{"compound": "bixbyite In2O3(111) ALD starting surface with 3.4 bridging hydroxyls (OH) per nm²", "system": "reaction O-H* + In(NMe2)3 → O-In(NMe2)2* + HNMe2 (first ligand exchange), cell cross-section 1.78 nm² parallel to the surface", "method": "HSE06-D3(BJ)//r2SCAN+rVV10", "remark": "not checked against measurements; the path is probably at a poor site", "energy of the separated products relative to the separated reactants [eV]": -2.19, "reaction energy from separated reactants to adsorbed products, before desorption [eV]": -2.99, "energy cost of desorbing the gaseous product from the surface [eV]": 0.80}
{"compound": "gaseous Ni(MeCp)", "system": "name: (methylcyclopentadienyl)nickel", "method": "binary-encounter-Bethe (BEB) theory on Hartree-Fock orbitals with an ωB97M-V threshold", "remark": "not checked against measurements; Hartree-Fock's electronic state may differ from DFT's", "electron collisional ionisation rate coefficient in a Maxwellian plasma with kT_e = 2 eV [m³/s]": 1.4e-15, "electron collisional ionisation rate coefficient in a Maxwellian plasma with kT_e = 3 eV [m³/s]": 6.6e-15, "electron collisional ionisation rate coefficient in a Maxwellian plasma with kT_e = 5 eV [m³/s]": 3e-14, "electron collisional ionisation rate coefficient in a Maxwellian plasma with kT_e = 10 eV [m³/s]": 1.3e-13}
{"compound": "amorphous In-Ga-Zn oxide (In:Ga:Zn = 2:1:1)", "system": "In atom (bonded to 5 O; 2.87 Å from the defect) at an O vacancy (charge +2; the missing O was bonded to 3 In and 1 Zn; nearest metals Zn at 2.1 Å, In at 2.2 Å, In at 2.8 Å, In at 2.9 Å and Ga at 3.1 Å)", "method": "LAK on r2SCAN geometries", "remark": "such values missed their lab check, which had only other elements; a learned potential made the glass; includes a lasting rearrangement of the glass", "¹¹⁵In NMR quadrupolar coupling parameter C_Q [MHz]": 341}
{"compound": "Al5W", "space_group": "P6_322", "system": "substitutional W on the Al sublattice paired with a single Al vacancy", "method": "DFT (PBEsol)", "remark": "not checked against measurements", "pair binding energy for Al vacancy and W on Al's site (positive if bound) [eV]": 0.23}
{"compound": "AlN(0001) with NH3 adsorbed on a quarter of the first-layer Al atoms and NH2 on all the others", "system": "surface Al atom (bonded to 3 N, and to F of the adsorbate; 1.9 Å below the adsorbate-free surface's top heavy atom) beside reacted HF (split into F (on Al) and H (on N)), coverage 1.00 × 10¹⁴ cm⁻²", "method": "HSE06 ΔSCF on r2SCAN+rVV10 geometries", "remark": "its lab check passed, but had no case like this; the slab has an unscreened polarization field; the slab's own field lowers the top's lines by roughly 0.55 eV against the substrate's; its calibration, in a metal, may not carry over; other products may be lower", "Al 2p3/2 core ionization energy (relative to the vacuum level of the surface with no adsorbate, calibrated using one experimental peak) [eV]": 77.39}
{"compound": "Cu substituting for Al at the coincidence interface of Al-terminated θ-CuAl2(001) with two sheets of graphene", "system": "substituting on the most open Al site, one antisite atom per 1.08 nm², matched at 3:20 surface cells, rotated by 15°, graphene strained by 3.5% and -0.4%", "method": "r2SCAN+rVV10", "remark": "not checked against measurements; an idealized interface, with no sites tried inside the graphene", "segregation energy relative to a substitutional site in bulk CuAl2 (negative = favorable segregation) [eV]": -0.04}
{"compound": "single molybdenum adatom on the (100) surface of copper with quarter-monolayer nitrogen coverage", "method": "r2SCAN+rVV10", "remark": "not checked against measurements; the search for paths was incomplete; the adatom is metastable, as it's lower once it enters or rearranges the surface; the added element's arrangement is assumed", "surface migration energy by the hopping mechanism, easiest direction [eV]": 1.252}
{"compound": "In on Si's site near the interface of SiO2 on Si(001)", "system": "3.6 Å into the Si from interface 1", "method": "HISS", "remark": "one site in one model; the same calculation in HSE06 missed its lab check", "energy of the 0/-1 charge transition level above the valence-band maximum of silicon [eV]": 0.31}
{"compound": "GaSb-I", "system": "gallium-site boron, neutral, defect concentration 1 × 10²⁰ cm⁻³", "method": "HSE06 (partly with r2SCAN force constants) + T-matrix and Boltzmann transport", "remark": "the same calculation in r2SCAN missed its lab check", "average phonon-defect scattering rate at 0.5 THz [ns⁻¹]": 0.034, "average phonon-defect scattering rate at 1 THz [ns⁻¹]": 0.74, "average phonon-defect scattering rate at 1.5 THz [ns⁻¹]": 12, "average phonon-defect scattering rate at 2 THz [ns⁻¹]": 51, "average phonon-defect scattering rate at 3 THz [ns⁻¹]": 61}
{"compound": "amorphous In-Zn oxide (In:Zn = 1:3)", "system": "Zn atom (bonded to 5 O; to 4 O without the defect; 3.64 Å from the defect) at an O vacancy holding one H (charge +1; as H on metal; the missing O was bonded to 2 In and 2 Zn; nearest metals Zn at 1.8 Å, In at 2.2 Å, In at 2.4 Å, Zn at 2.6 Å and Zn at 3.0 Å)", "method": "r2SCAN meta-GGA", "remark": "such values missed their lab check; a learned potential made the glass", "zinc-67 quadrupolar coupling C_Q [MHz]": -18.4, "electric field gradient asymmetry parameter": 0.36}
{"compound": "OH dissociation step (OH* → H* + O*) on IrSi(011) with Si termination in the b < a < c setting", "method": "harmonic transition-state theory on optB88-vdW//rev-vdW-DF2", "remark": "the same calculation in rev-vdW-DF2 missed its lab check on barriers", "base-10 logarithm of the forward reaction rate constant in s⁻¹ at 200 °C": -1.4, "base-10 logarithm of the forward reaction rate constant in s⁻¹ at 300 °C": 1.0, "base-10 logarithm of the forward reaction rate constant in s⁻¹ at 400 °C": 2.7, "log10 kb (s⁻¹ per site, unit coverages) at 300 °C": 10.1}
{"compound": "Hf_Co in CoSi2(111) (Si-terminated, site depth 0.7 Å)", "method": "RPBE on rescaled rev-vdW-DF2 geometries", "remark": "the same calculation in rev-vdW-DF2 missed its lab check on pure metals; the thin clean slab is slightly more stable with its upper planes slid; reference state: a host atom moved far off its site", "ΔE_seg (this site minus the equivalent site at 3.8 Å depth) [eV]": -0.88}